{"compound": "CNTi2", "space_group": "I4_1/amd", "system": "vacancy-assisted Cr migration, atomically ordered alloy, impurity substituting for titanium and paired with a vacant titanium site", "method": "PBEsol on r²SCAN geometries", "remark": "not checked against measurements; activation energies built on it missed their lab check", "Em (3D) [eV]": 4.20, "energy of the highest solute–vacancy exchange transition state above the lowest-energy solute–vacancy pair [eV]": 3.91}
{"compound": "B2Nb", "space_group": "P6/mmm", "system": "vacancy-assisted Rh migration, substitutional on the Nb site, paired with V_Nb", "method": "RPBE on r²SCAN geometries", "remark": "not checked against measurements; activation energies built on it missed their lab check", "migration barrier within the (001) plane [eV]": 4.47, "Em (3D), upper bound [eV]": 7.51, "energy of the highest solute–vacancy exchange transition state above the lowest-energy solute–vacancy pair [eV]": 1.44}
{"compound": "Si2Ti", "space_group": "Cmcm", "system": "vacancy-assisted Al migration, substituting for Si, with an Si vacancy partner, cell setting a < c < b", "method": "r²SCAN", "remark": "not checked against measurements; activation energies built on it missed their lab check", "migration barrier Em (∥ [100]) [eV]": 0.85, "upper limit of the migration energy within the (010) plane [eV]": 0.86, "Em (3D), upper bound [eV]": 2.01, "energy of the highest solute–vacancy exchange transition state above the lowest-energy solute–vacancy pair [eV]": 0.57}
{"compound": "IrSi", "space_group": "Pnma", "system": "Nb_i diffusion, lattice parameters b < a < c", "method": "PBEsol on r²SCAN geometries", "remark": "not checked against measurements", "migration barrier Em (∥ [010]) [eV]": 1.64, "Em (3D) [eV]": 2.17, "formation energy of the highest transition state for Nb migration, referenced to bulk Nb [eV]": 4.06, "energy cost of the true interstitial over the most stable form, where it replaces a host atom on its site [eV]": 0.97, "migration barrier for purely interstitial diffusion, without occupying a host lattice site [eV]": 0.68}